First-principles data

ωB97M-V/SMD//B3LYP-D4 with no outer waters predicts that aqueous [FeI(H2O)5]⁺ (octahedral, quintet) has a Fe–I Wiberg bond index of 0.28, a smallest WBI between Fe and a coordinated water molecule of 0.14 and a largest Wiberg index between iron and any aqua ligand of 0.16.